DFT results

SOGGA run on AgPSe in Pnma finished: formation energy = -0.01 eV atom⁻¹
WC run on ZnRhMg in Imma finished: formation energy = -0.45 eV atom⁻¹
PBEsol run on NaRbO in R-3m (remark: doubtful: it relaxed to a cell whose proportions differ from the given one's by over 8%) finished: formation energy = -1.08 eV atom⁻¹
RPA@r2SCAN run on PdTi4 in I4/mmm finished: formation energy = -0.23 eV atom⁻¹
vdW-DF3-opt2 run on IrTlCs2Cl6 in Fm-3m finished: formation energy = -1.42 eV atom⁻¹
PET-OMat-S (machine-learned potential) run on Co4Nb3TaLa2 in C222 finished: formation energy = -0.06 eV atom⁻¹
SCAN+rVV10 run on Zr4N in Cmmm finished: formation energy = -0.84 eV atom⁻¹
vdW-DF3-opt2 run on InPdZr in P6_3/mmc finished: formation energy = -0.61 eV atom⁻¹